We ran LDA on ordered Si0.5Ge0.125Sn0.375 (space group R3m, #160) and found that its B0 is 69 GPa. We ran GGA-PBEsol on the (11-20) surface of Ag2Al5 (space group R-3m, #166) (7.2 Å film) and found that its workfunction is 4.09 eV. When a (111)-cut slab of SrF2 (about 10 Å thick) is calculated with revPBE+D3(BJ), the IP is 7.52 eV. When Ge2BiSbTe5 (space group Cm, #8) is calculated with GGA-PBE, the lowest optical phonon frequency at Γ (imaginary shown as negative) is -53.34 cm^-1. We ran GGA-PBE on Ba2CaHf3O9 (space group Amm2) and found that its cell length a is 4.163 Å, its b is 5.897 Å, its lattice constant c is 17.75 Å, its mass density is 7.575 g cm⁻³, its ⟨dNN⟩ is 2.202 Å and its mean Hf–neighbor distance (6 nearest neighbors) is 2.088 Å. When the (100) surface of PtPdGe2 (space group Pmn21, #31) (7.3 Å film) is calculated with GGA-PBE, the workfunction is 4.48 eV. When the (10-10) surface of NaSrP (space group P-62m, #189) (20.0 Å film) is calculated with PBE0@PBE, the EA is 1.64 eV. When the (001) surface of cubic SrSi2 (4.9 Å film) is calculated with optB86b-vdW (remark: doubtful: it includes the strain energy of another functional's geometry), the surface energy per unit area is 0.99 J m⁻².